DFT results

Mn2AsO6 in P42/mnm / r2SCAN+U / C_abs/V of a small sphere in water (400–700 nm) 12 μm²/μm³ / C_abs/V of a small sphere in water (700–1350 nm) 11 μm²/μm³
GaPdCaGe₂ in No. 107 / DFT-r2SCAN / C_abs/V of a small sphere in water (400–700 nm) 20 μm²/μm³ / C_abs/V of a small sphere in water (700–1350 nm) 3.6 μm²/μm³
PtLi₄ in No. 87 / DFT-r2SCAN / C_abs/V of a small sphere in water (400–700 nm) 34 μm²/μm³ / C_abs/V of a small sphere in water (700–1350 nm) 3.7 μm²/μm³
Al₂Ir₃Y in No. 191 / DFT-r2SCAN / C_abs/V of a small sphere in water (400–700 nm) 18 μm²/μm³ / C_abs/V of a small sphere in water (700–1350 nm) 4.8 μm²/μm³
Ag₂Pd₅Y in No. 139 / DFT-r2SCAN / C_abs/V of a small sphere in water (400–700 nm) 16 μm²/μm³ / C_abs/V of a small sphere in water (700–1350 nm) 4.9 μm²/μm³
Zn₄Ir₄Sr₃ in No. 217 / DFT-r2SCAN / C_abs/V of a small sphere in water (400–700 nm) 25 μm²/μm³ / C_abs/V of a small sphere in water (700–1350 nm) 3.3 μm²/μm³
Ba2PtZn6Al in R-3m / DFT-r2SCAN / C_abs/V of a small sphere in water (400–700 nm) 20 μm²/μm³ / C_abs/V of a small sphere in water (700–1350 nm) 5.0 μm²/μm³
Au₂Sr₃As₄ in No. 12 / r2SCAN+rVV10 / C_abs/V of a small sphere in water (400–700 nm) 14 μm²/μm³ / C_abs/V of a small sphere in water (700–1350 nm) 5.8 μm²/μm³